First-principles data

Ca3SrTa2O9 (P63/m)
functional: r2SCAN+D3(BJ)
electron effective mass m*: 2.02 m_0